Computed values

Hf2Zr2CN3 (P-3m1, trigonal) by GGA-PBEsol (remark: without LO-TO splitting) -> highest zone-center phonon 699 cm-1
ordered AlAs0.2Sb0.8 (R3m, rhombohedral), (0001) plane strained biaxially by -1.6% by r²SCAN (remark: without LO-TO splitting) -> highest zone-center phonon 366 cm-1
O (Cmcm, orthorhombic) by r2SCAN+D3(BJ) (remark: without LO-TO splitting) -> highest zone-center phonon 1606 cm-1
La2AsN (P4/mmm, tetragonal) by GGA-PBEsol (remark: without LO-TO splitting) -> highest zone-center phonon 209 cm-1
Si2CGe (R3m, rhombohedral) by GGA-PBEsol (remark: without LO-TO splitting) -> highest zone-center phonon 752 cm-1
Ag2AlAsS4 (P1, triclinic), ε_biax = +2.4% in the (001) plane, all other strains zero by GGA-PBEsol (remark: without LO-TO splitting) -> highest zone-center phonon 448 cm-1
Ge9C (R3m, rhombohedral) by SevenNet-l3i5 (machine-learned potential) (remark: without LO-TO splitting) -> highest zone-center phonon 543 cm-1
TaIr5 (Cmmm, orthorhombic), (001) plane strained biaxially by -0.75% by HSE (remark: without LO-TO splitting) -> highest zone-center phonon 224 cm-1
ordered Ga0.5Al1.5PBi (R3m, rhombohedral), (0001) plane strained biaxially by +0.75% by SG4 (remark: without LO-TO splitting) -> highest zone-center phonon 417 cm-1
ordered Ta0.75Nb0.25Cr2 (P-4m2, tetragonal) by r²SCAN (remark: without LO-TO splitting) -> highest zone-center phonon 415 cm-1
Sr4Au2AsP (P2/m) by GGA-PBEsol (remark: without LO-TO splitting) -> highest zone-center phonon 222 cm-1
ordered Cd0.4Zn0.6Te (I-4m2, tetragonal), +1.2% [100]/[001] shear strain by GGA-PBEsol (remark: without LO-TO splitting) -> highest zone-center phonon 190 cm-1
Cs2K2OAt2 (I4/mmm, tetragonal) by PET-MAD-S 1.6+D3(BJ) (machine-learned potential) (remark: without LO-TO splitting) -> highest zone-center phonon 242 cm-1
Ti3O (Cmmm) by r²SCAN (remark: without LO-TO splitting) -> highest zone-center phonon 596 cm-1
Mg3Zr2 (R-3m, rhombohedral) by HISS (remark: without LO-TO splitting) -> highest zone-center phonon 247 cm-1
NbW4 (I4/m, tetragonal) by HSE (remark: without LO-TO splitting) -> highest zone-center phonon 269 cm-1